First-principles data

crystal  system  functional  d_min(Al_ads-Sb_surf) [angstrom]  d_min(Cl_ads-Ga_surf) [angstrom]  largest change in Al–Cl bond distance upon adsorption [angstrom]
AlCl₃ adsorbed on the clean GaSb(110) surface  molecular adsorption, coverage 0.63 nm⁻²  r²SCAN+rVV10  2.68  2.64  0.131